Calculated properties

Compound; Method; Remark; Result
gas-phase reaction SiH2I2 + HF → SiH2FI + HI; transition-state theory on CCSD(T)//PBE0-D3(BJ); "not checked against measurements; the barrier from the reactants' complex may be much higher"; "log10 of the rate per molecule in s⁻¹ under 100 Pa of the co-reactant (200 °C) -9.2; log10 of the rate per molecule in s⁻¹ under 100 Pa of the co-reactant (300 °C) -7.0; log10 of the rate per molecule in s⁻¹ under 100 Pa of the co-reactant (400 °C) -5.5"
gas-phase reaction MoCpEt(CO)3 + H2 → MoCpH(CO)3 + C2H6; transition-state theory on PBE0-D3(BJ); "not checked against measurements; oxidative addition wasn't searched"; "log10 of the rate per molecule in s⁻¹ under 100 Pa of the co-reactant (200 °C) -15.5; log10 of the rate per molecule in s⁻¹ under 100 Pa of the co-reactant (300 °C) -12.0; log10 of the rate per molecule in s⁻¹ under 100 Pa of the co-reactant (400 °C) -9.5"
gas-phase reaction AlMe2Cl + HF → AlMe2F + HCl; transition-state theory on CCSD(T)//PBE0-D3(BJ); "not checked against measurements; the saddle lies below the separated products; the reactants first form a complex; the barrier from the reactants' complex may be much higher"; "log10 of the rate per molecule in s⁻¹ under 100 Pa of the co-reactant (200 °C) 5.9; log10 of the rate per molecule in s⁻¹ under 100 Pa of the co-reactant (300 °C) 5.3; log10 of the rate per molecule in s⁻¹ under 100 Pa of the co-reactant (400 °C) 4.9"
gas-phase reaction Ti(OtBu)4 + H2O → Ti(OH)(OtBu)3 + tBuOH; transition-state theory on ωB97M(2)//PBE0-D3(BJ); "not checked against measurements; the barrier from the reactants' complex may be much higher"; "log10 of the rate per molecule in s⁻¹ under 100 Pa of the co-reactant (200 °C) -1.7; log10 of the rate per molecule in s⁻¹ under 100 Pa of the co-reactant (300 °C) -1.2; log10 of the rate per molecule in s⁻¹ under 100 Pa of the co-reactant (400 °C) -0.8"
gas-phase reaction ZrCp2Me2 + HF → ZrCp2MeF + CH4; transition-state theory on r²SCAN-D4//PBE0-D3(BJ); "not checked against measurements; the reactants first form a complex; the barrier from the reactants' complex may be much higher"; "log10 of the rate per molecule in s⁻¹ under 100 Pa of the co-reactant (200 °C) 4.2; log10 of the rate per molecule in s⁻¹ under 100 Pa of the co-reactant (300 °C) 3.9; log10 of the rate per molecule in s⁻¹ under 100 Pa of the co-reactant (400 °C) 3.7"
gas-phase reaction Zr(OEt)4 + H2S → Zr(OEt)3(SH) + EtOH; transition-state theory on PBE0-D3(BJ); "not checked against measurements; the saddle lies below the separated products; the barrier from the reactants' complex may be much higher"; "log10 of the rate per molecule in s⁻¹ under 100 Pa of the co-reactant (200 °C) 1.7; log10 of the rate per molecule in s⁻¹ under 100 Pa of the co-reactant (300 °C) 1.8; log10 of the rate per molecule in s⁻¹ under 100 Pa of the co-reactant (400 °C) 1.9"
gas-phase reaction Te(SiMe3)2 + NH3 → Te(SiMe3)(NH2) + SiHMe3; transition-state theory on CCSD(T)//PBE0-D3(BJ); "not checked against measurements; the barrier from the reactants' complex may be much higher"; "log10 of the rate per molecule in s⁻¹ under 100 Pa of the co-reactant (200 °C) -31.7; log10 of the rate per molecule in s⁻¹ under 100 Pa of the co-reactant (300 °C) -25.6; log10 of the rate per molecule in s⁻¹ under 100 Pa of the co-reactant (400 °C) -21.3"
gas-phase reaction Al(OiPr)3 + H2O → Al(OH)(OiPr)2 + iPrOH; transition-state theory on PBE0-D3(BJ); "not checked against measurements; the saddle lies below the separated products; the reactants first form a complex; the barrier from the reactants' complex may be much higher; at the collision or kT/h limit"; log10 of the rate per molecule in s⁻¹ under 100 Pa of the co-reactant (400 °C) 6.9